PET-OMat-S (machine-learned potential) gives Hf3Co2CuAu2 in Ama2 a cell volume per atom of 16.5 Å3/atom.